Computed values

compound & space group & system & method & remark & result \\
\hline
CaAu2Si & R-3m & on the lattice of CaCu2Si & DFT-HSE06 & - & N(E) within ~0.2 eV of EF 0.349 states/eV per atom; average Fermi velocity 9.082 10⁵ m/s \\
Sc2PAs & R-3m & - & DFT-r2SCAN & - & average volume per atom 19.7 Å^3/atom \\
K2Ag2ThS4 & C2/m & -1.6% uniaxial strain along [100] & DFT-PBEsol & - & average volume per atom 24.1 Å^3/atom \\
Ta3Ni & Pm-3n & on the lattice of V3Ni & DFT (LDA) & - & magnetic moment 0.00 μB per atom \\
Mg2HgZnTeS3 & Cm & - & DFT-PBEsol & - & vL (polycrystal) 4.176 km/s; isotropic aggregate VS 2.008 km/s; θD^el 231.6 K \\
PtPd2 & P-3m1 & +1% biaxial strain in the (0001) plane & DFT-r2SCAN & - & minimum optical phonon frequency ω_min at the Γ point (imaginary modes negative) 78.52 1/cm \\
HfTaZnGa & I-4m2 & - & DFT-PBEsol & without LO-TO splitting & top zone-centre optical mode 219 1/cm \\
SrCa2Au3 & P4/mmm & - & PET-OMAD-S (machine-learned potential) & - & second-order elastic constant C44 23.64 GPa; Poisson's ratio (Voigt–Reuss–Hill average) 0.311; vL (polycrystal) 3.013 km/s; isotropic aggregate VS 1.577 km/s; θD^el 182.2 K \\
ordered Hf0.5Zr0.5PtS4 & C2/m & - & BEEF-vdW & doubtful: it relaxed to a cell whose proportions differ from the given one's by over 8% & electron band mass 0.63 m_e \\
Li2MgI4 & C2/m & - & DFT-r2SCAN & - & hole effective mass (harmonic mean over directions) 0.774 m_e \\
ScSeCl & F-43m & - & rSCAN & doubtful & electron band mass 1.39 m_e \\
Cu2CaSnSSe3 & Cm & - & PBE0+SOC & - & average volume per atom 25.1 Å^3/atom \\
CuNCO & Cmcm & - & rVV10 & - & formation energy per atom 0.24 eV atom⁻¹ \\
Mg6CuGa & I4/mmm & - & SevenNet-0 (machine-learned potential) & without LO-TO splitting & top zone-centre optical mode 216 1/cm \\
ordered Zn0.5Cd0.5O & P4/mmm & +1.2% uniaxial strain along [001] & DFT-HSE06 & doubtful & calculated band-gap energy 0.94 eV \\
GaAl2P3 & Imm2 & at 2 GPa & DFT-PBEsol & without LO-TO splitting & top zone-centre optical mode 453 1/cm \\
ordered In0.5GaAl0.5O3 & R-3 & +1.5% biaxial strain in the (0001) plane, other dimensions held & HSE06+BSE & - & real part of the complex refractive index at 589 nm with excitonic effects 2.016 \\
CrCoSe2 & P-31m & - & DFT-PBEsol & doubtful & calculated band-gap energy 0.00 eV \\
Al2BSb3 & I-4m2 & - & DFT-r2SCAN & - & polycrystalline shear modulus in the Voigt-Reuss-Hill approximation 39.50 GPa; isotropic Young's modulus in the Voigt–Reuss–Hill (VRH) scheme 98.62 GPa; second-order elastic constant C11 121.1 GPa; second-order elastic constant C12 24.32 GPa; second-order elastic constant C13 45.26 GPa \\
InSiP & R3m & - & DFT-PBEsol & - & hole effective mass (harmonic mean over directions) 0.206 m_e; polycrystalline shear modulus in the Voigt-Reuss-Hill approximation 39.39 GPa; isotropic Young's modulus in the Voigt–Reuss–Hill (VRH) scheme 100.0 GPa; second-order elastic constant C11 126.3 GPa; second-order elastic constant C12 46.86 GPa \\
ordered K0.5Na0.5TlI2 & P2/m & -3% uniaxial strain along [100] & DFT (LDA) & - & average volume per atom 37.4 Å^3/atom \\
ordered Ge0.5Sn0.5PbC & I-4m2 & - & HISS & - & average volume per atom 21.5 Å^3/atom \\
SrPtP & P6_3/mmc & - & DFT-r2SCAN & doubtful & out-of-plane (c-axis) ρλ product 149.6 10⁻¹⁶ Ω m² \\
Ga2AlBP4 & R3m & -0.75% biaxial strain in the (11-20) plane & DFT-r2SCAN & - & unit-cell parameter a 3.693 Å; unit cell dimension c 36.37 Å; mass density 3.472 g/cm^3; mean nearest-neighbour distance 2.201 Å; shortest center-to-vertex distance in the Ga coordination polyhedron 2.297 Å; longest Ga–neighbour distance in the first coordination sphere 2.336 Å \\